First-principles data

1. C$_{4}$H$_{20}$B$_{4}$Cl$_{2}$N$_{2}$O$_{6}$ (space group P$\bar{1}$), pressure: 3 GPa: MACE-MPA-0+D3(BJ) (machine-learned potential) Voigt–Reuss–Hill shear modulus 7.67 GPa, E$_{VRH}$ 21.26 GPa, Poisson's ratio (Voigt–Reuss–Hill average) 0.386
2. LiAu5 (space group P2/m): MACE-MPA-0 (machine-learned potential) Voigt–Reuss–Hill shear modulus 25.41 GPa, E$_{VRH}$ 70.79 GPa, Poisson's ratio (Voigt–Reuss–Hill average) 0.393, isotropic aggregate V$_{P}$ 3.017 km s⁻¹, aggregate shear-wave velocity V$_{S}$ 1.268 km s⁻¹, θ$_{D}$ from elastic constants 164.9 K
3. intermetallic TiCoCu (space group Cmcm): MACE-MPA-0 (machine-learned potential) Voigt–Reuss–Hill shear modulus 43.44 GPa, E$_{VRH}$ 118.7 GPa, Poisson's ratio (Voigt–Reuss–Hill average) 0.367, isotropic aggregate V$_{P}$ 5.297 km s⁻¹, aggregate shear-wave velocity V$_{S}$ 2.431 km s⁻¹, θ$_{D}$ from elastic constants 348.4 K
4. Y$_{4}$P$_{3}$Bi (space group Pm$\bar{3}$m): r²SCAN Voigt–Reuss–Hill shear modulus 54.17 GPa, E$_{VRH}$ 132.5 GPa, elastic stiffness constant C$_{11}$ 185.4 GPa, elastic stiffness constant C$_{12}$ 26.71 GPa, elastic stiffness constant C$_{44}$ 41.78 GPa, Poisson's ratio (Voigt–Reuss–Hill average) 0.223
5. lithium silver niobium selenide LiAg$_{2}$NbSe$_{4}$ (space group P$\bar{4}$2m): PET-OMat-S (machine-learned potential) Voigt–Reuss–Hill shear modulus 8.61 GPa, E$_{VRH}$ 21.66 GPa, elastic stiffness constant C$_{11}$ 44.87 GPa, elastic stiffness constant C$_{12}$ 5.63 GPa, elastic stiffness constant C$_{13}$ 2.98 GPa, elastic stiffness constant C$_{33}$ 26.06 GPa
6. intermetallic Rb$_{4}$CdZnSn$_{2}$ (space group C2/m): PBEsol Voigt–Reuss–Hill shear modulus 6.79 GPa, E$_{VRH}$ 17.51 GPa, Poisson's ratio (Voigt–Reuss–Hill average) 0.290, isotropic aggregate V$_{P}$ 2.386 km s⁻¹, aggregate shear-wave velocity V$_{S}$ 1.297 km s⁻¹
7. silver calcium iodide Ag$_{2}$CaI$_{4}$ (space group C2/m): r²SCAN Voigt–Reuss–Hill shear modulus 5.27 GPa, E$_{VRH}$ 14.16 GPa, Poisson's ratio (Voigt–Reuss–Hill average) 0.342, isotropic aggregate V$_{P}$ 2.140 km s⁻¹, aggregate shear-wave velocity V$_{S}$ 1.049 km s⁻¹
8. CsHgTlCl6 (space group P312): BLYP Voigt–Reuss–Hill shear modulus 3.55 GPa, E$_{VRH}$ 9.62 GPa, elastic stiffness constant C$_{11}$ 22.89 GPa, elastic stiffness constant C$_{12}$ 14.03 GPa, elastic stiffness constant C$_{13}$ 7.05 GPa
9. rubidium thallium zinc antimonide RbTlZn$_{2}$Sb$_{2}$ (space group P$\bar{3}$m1): PBEsol Voigt–Reuss–Hill shear modulus 17.43 GPa, E$_{VRH}$ 43.95 GPa, elastic stiffness constant C$_{11}$ 78.97 GPa, elastic stiffness constant C$_{12}$ 32.55 GPa, elastic stiffness constant C$_{13}$ 15.46 GPa
10. intermetallic Sc$_{2}$ZrPd (space group P4/mmm): MACE-MPA-0 (machine-learned potential) Voigt–Reuss–Hill shear modulus 32.84 GPa, E$_{VRH}$ 86.63 GPa, elastic stiffness constant C$_{11}$ 134.6 GPa, elastic stiffness constant C$_{12}$ 43.78 GPa, elastic stiffness constant C$_{13}$ 66.40 GPa, elastic stiffness constant C$_{33}$ 97.21 GPa
11. PdPtB (space group Cm): PET-MAD-S 1.6 (machine-learned potential) Voigt–Reuss–Hill shear modulus 34.15 GPa, E$_{VRH}$ 96.41 GPa, max. Γ phonon freq. (computed cell) 653.6 cm⁻¹, configurational energy (Pmn21 ordering taken as zero) 2.511 meV per atom, Poisson's ratio (Voigt–Reuss–Hill average) 0.411, isotropic aggregate V$_{P}$ 4.126 km s⁻¹
12. Ta3B2 (space group P4/mbm): PET-OMat-S (machine-learned potential) Voigt–Reuss–Hill shear modulus 172.3 GPa, E$_{VRH}$ 424.3 GPa, elastic stiffness constant C$_{11}$ 509.4 GPa, elastic stiffness constant C$_{12}$ 129.2 GPa, elastic stiffness constant C$_{13}$ 159.0 GPa, elastic stiffness constant C$_{33}$ 452.1 GPa
13. lead selenide Pb$_{6}$Se$_{5}$ (space group C2/m): MACE-MPA-0 (machine-learned potential) Voigt–Reuss–Hill shear modulus 12.57 GPa, E$_{VRH}$ 32.75 GPa, Poisson's ratio (Voigt–Reuss–Hill average) 0.302, isotropic aggregate V$_{P}$ 2.355 km s⁻¹, aggregate shear-wave velocity V$_{S}$ 1.253 km s⁻¹, θ$_{D}$ from elastic constants 132.9 K
14. Ba2SrPbS4 (space group P2/m): PBEsol Voigt–Reuss–Hill shear modulus 27.97 GPa, E$_{VRH}$ 70.97 GPa, Poisson's ratio (Voigt–Reuss–Hill average) 0.269, isotropic aggregate V$_{P}$ 4.200 km s⁻¹, aggregate shear-wave velocity V$_{S}$ 2.362 km s⁻¹
15. InScGe$_{2}$O$_{7}$ (space group C2), in the unit cell of YScGe$_{2}$O$_{7}$: MACE-MPA-0+D3(BJ) (machine-learned potential) Voigt–Reuss–Hill shear modulus 49.51 GPa, E$_{VRH}$ 130.8 GPa, Poisson's ratio (Voigt–Reuss–Hill average) 0.321, isotropic aggregate V$_{P}$ 6.291 km s⁻¹, aggregate shear-wave velocity V$_{S}$ 3.231 km s⁻¹, θ$_{D}$ from elastic constants 455.0 K
16. barium gallium silver oxide Ba$_{2}$GaAgO$_{4}$ (space group P4/mmm), in the unit cell of Ba$_{2}$ScAgO$_{4}$: PBEsol Voigt–Reuss–Hill shear modulus 30.50 GPa, E$_{VRH}$ 79.00 GPa, elastic stiffness constant C$_{11}$ 98.65 GPa, elastic stiffness constant C$_{12}$ 37.80 GPa, elastic stiffness constant C$_{13}$ 44.53 GPa